First-principles data

Within PET-MAD-S 1.6 (machine-learned potential), ordered Mg$_{0.5}$Zn$_{0.5}$KH$_{2}$F in I4/mmm (remark: doubtful: the cell and its end members may not have kept one structure) is found to have an excess enthalpy over a mechanical mixture of Fm$\bar{3}$m MgK$_{2}$ZnF$_{6}$ and Fm$\bar{3}$m MgK$_{2}$ZnH$_{6}$ of -19.72 meV per atom.